DFT results

| Formula | Space group | Method | Formation energy [eV/atom] |
|---|---|---|---|
| lithium lanthanum tungstate | P-1 | r²SCANh | -2.7 |